Simulation summary

- LaY3Ag2 (space group P4/mmm): r²SCAN a 3.626 angstrom, cell parameter along the c axis 12.70 angstrom, density 6.181 g/cm3, average nearest-neighbor distance 3.204 angstrom, minimum atomic pair distance r_min 3.111 angstrom
- BaAg4Zn4 (space group I4/m): PET-MAD-S 1.6 (machine-learned potential) formation enthalpy -0.12 eV/atom
- hexagonal VB2, (10-11) surface, 3.9 Å film: HSE06 work function Φ 4.85 eV; vs expt.: VB2 (P6/mmm): work function 3.88 eV (probably effective work function, type uncertain, thermionic emission)
- YSi3 (space group I4/mmm), Co_Si (site 2 of 2), 1 in 24: BEEF-vdW density of electronic states g(E) within roughly 0.4 eV on either side of the Fermi level 0.372 states/eV per atom